Calculated properties

Q: What does r2SCAN+D3(BJ) give for InAlAsBi in R3m?
A: The lowest optical-branch frequency at the BZ center (negative for an imaginary mode) is 39.45 cm-1.

Task: estimate the r2SCAN+rVV10 result for neutral S_Mo in VMoSTe3 in P3m1, no. 156 (relative to the pure elements, supercell of 24 atoms) (remark: doubtful: it includes the strain energy of another functional's geometry).
Answer: E_f 4.11 eV